Calculated properties

crystal & space group & method & result \\
\hline
Ti3MoN4 & P63/mmc & r²SCAN & cell volume per atom 9.7 Å³/atom \\
triclinic LiNbWO$_6$ & P1, #1 & r2SCANh, of the electrons alone, at long wavelengths & birefringence δ 0.479; real part of the refractive index 1.965 \\
orthorhombic perovskite dysprosium cobaltite & - & r2SCAN+U & calculated density 8.77 g/cm3 \\
trigonal Ba$_3$In$_2$Te$_4$ & P$\bar{3}$m1, #164 & a learned potential, on a structure that the potential relaxed and DFT didn't & V$_{MLIP}$ (MLIP-relaxed geometry, not DFT-relaxed) 38.52 Å³/atom; formation energy from a machine-learning potential on its own relaxed structure without DFT relaxation -1.446 eV/atom; machine-learned force field energy above the hull of competing phases (MLFF-optimised geometry, not optimised by DFT) 42 meV per atom \\